We ran HSEsol+SOC on a (001) surface slab of Ba3Pd3Cu (about 15 Å thick (on the ordered crystal's own axes), with Rh for the outermost Pd) and found that its work function is 2.61 eV.

When substitutional iron on the germanium site (Fe(Ge)) in hexagonal Ti5Ge3 (P6_3/mcm, no. 193) (1 in 12) is calculated with r²SCAN+rVV10, the substitution energy is 2.65 eV.

We ran GGA-PBEsol on triclinic TlInAs2P4Se12 (P1, no. 1) and found that its formation energy is -0.12 eV per atom.

When a neutral aluminum interstitial (Al(i)) in hexagonal LaAg2Al3 (P6/mmm, no. 191) (36-atom cell, from the pure elements) is calculated with HSE (remark: doubtful: it includes the strain energy of another functional's geometry), the formation energy is 1.96 eV.

When Nb2CoIr (Pmn21) is calculated with r²SCAN, the volume is 15.3 Å³ per atom.

We ran HSE12s on the (010) face of monoclinic ordered In0.2Ga0.8As (Cm, no. 8) (6.1 Å film) and found that its electron affinity is 4.57 eV.

When the (110) face of tetragonal Nb2MoZn (P4/mmm, no. 123) (9.2 Å film) is calculated with HSE, the work function is 4.74 eV.

When a neutral vacancy on the rhodium sublattice (V(Rh)) in monoclinic Mg2ZrRh (C2/m, no. 12) (32-atom cell) is calculated with r²SCAN, the density of states within about 0.4 eV of the Fermi level is 0.559 states/eV per atom.

When monoclinic Ti4TaAl5 (P2/m, no. 10) is calculated with r²SCAN, the formation energy is -0.43 eV per atom.

We ran r²SCAN+rVV10 on a freestanding sheet of InNbO3 and found that its electron affinity is 3.27 eV.

We ran GGA-PBEsol on substitutional aluminum on the silicon site (Al(Si)) (next to 2 Nb, 9 Si and 3 W) in orthorhombic Nb2WSi6 (C222, no. 21) (2.08% Al) and found that its density of states within about 0.4 eV of the Fermi level is 0.322 states/eV per atom.

When substitutional niobium on the zirconium site (Nb(Zr)) in tetragonal ZrNi4P2 (P4_2/mnm, no. 136) (1 in 4) is calculated with DFT-LDA (remark: doubtful: it includes the strain energy of another functional's geometry), the substitution energy is 1.32 eV.

We ran GGA-PBEsol on substitutional rhenium on the manganese site (Re(Mn)) in tetragonal Ti2MnIr2CoAl2 (P-4m2, no. 115) (1 in 4) and found that its substitution energy is 0.40 eV.

We ran PBEsol+DMFT on tetragonal CoPdNi2 (P4/mmm, no. 123) and found that its largest lasting moment of a d shell in the paramagnet is 1.416 μB, its largest instantaneous moment of a d shell is 1.810 μB and its mass enhancement of the quasiparticles is 3.084.

When hexagonal Mg3Y3RhPd2 (P-62m, no. 189) is calculated with GGA-PBEsol, the density of states within about 0.2 eV of the Fermi level is 0.713 states/eV per atom, the shear modulus (Hill average) is 26.24 GPa, the Young's modulus (Hill average) is 71.00 GPa, the elastic constant C11 is 111.1 GPa, the elastic constant C12 is 61.53 GPa and the elastic constant C13 is 69.47 GPa.

We ran HISS+SOC on the (11-20) face of rhombohedral MgZn3Se3Te (R3m, no. 160) (4.1 Å film) and found that its electron affinity is 2.89 eV.